ordered Mg0.25Hg0.5Cd0.25Te (I-42m), point defect Li_Hg, at the chemical potential limit most favorable to the defect by r2SCAN+rVV10 with HSE06 band edges => defect formation energy at the valence band maximum (q = +1) 0.92 eV, defect formation energy at the valence band maximum (q = 0) 0.84 eV, defect formation energy at the valence band maximum (q = -1) 0.87 eV
ZnBaPF (P4/nmm), point defect O_P, at the chemical potential limit most favorable to the defect by r2SCAN with HSE06 band edges => defect formation energy at the valence band maximum (q = +1) 1.04 eV, defect formation energy at the valence band maximum (q = 0) 2.25 eV, defect formation energy at the valence band maximum (q = -1) 3.61 eV
ZrSnS3 (Pnma), S vacancy, site 4c at 0.27 0.25 0.22, in the growth that favours it most by r2SCAN+rVV10 with HSE06 band edges (remark: further charges may be stable) => defect formation energy at the valence band maximum (q = +2) -0.12 eV, defect formation energy at the valence band maximum (q = +1) 0.72 eV, defect formation energy at the valence band maximum (q = 0) 1.73 eV
lanthanum orthovanadate (P21/c), point defect Zr_La, at the chemical potential limit most favorable to the defect by r2SCAN with HSE06 band edges (remark: further charges may be stable) => defect formation energy at the valence band maximum (q = +1) -1.95 eV, defect formation energy at the valence band maximum (q = 0) 1.98 eV
Sc4C3 (I-43d), interstitial Sc, in the growth that favours it most by r2SCAN with HSE06 band edges (remark: further charges may be stable) => defect formation energy at the valence band maximum (q = +3) 5.31 eV, defect formation energy at the valence band maximum (q = +2) 5.50 eV, defect formation energy at the valence band maximum (q = +1) 5.91 eV, defect formation energy at the valence band maximum (q = 0) 6.81 eV
MgBi2O4 (C2/m), point defect v_O, 4i site, fractional coordinates 0.38, 0, 0.55, growth regime where this defect forms most readily by r2SCAN with HSE06 band edges (remark: further charges may be stable) => defect formation energy at the valence band maximum (q = +2) -3.12 eV, defect formation energy at the valence band maximum (q = 0) 1.91 eV
tetragonal silicon(IV) sulfide (I-42d), point defect S_Si, at the chemical potential limit most favorable to the defect by r2SCAN with HSE06 band edges => defect formation energy at the valence band maximum (q = -4) 15.99 eV
ordered TiRhSb0.5As0.5 (Pm), point defect v_Rh, at (0.24, 0, 1.0) on Wyckoff site 1a, growth optimized to form this defect by r2SCAN with HSE06 band edges (remark: further charges may be stable) => defect formation energy at the valence band maximum (q = +1) 1.07 eV, defect formation energy at the valence band maximum (q = 0) 2.21 eV